Computed values

We ran HSE06 hybrid DFT on N at O's lattice site in an m-HfO₂(010) stack between TiN(001) electrodes, excess O 7.5 nm⁻² (N = 9.4×10¹³ cm⁻², m-HfO₂ site coordinated to 3 Hf, 4.5 Å from the electrode's outermost plane at interface 1) (remark: one site in one model) and found that its formal charge state of the defect at the electrode's E_F is -1 e, its Bader electron transfer from the defect to the electrode is -0.37, its shortest bond distance from the N atom, to a neighboring Hf is 2.020 Å and its Q_Bader(N) is -1.73 e.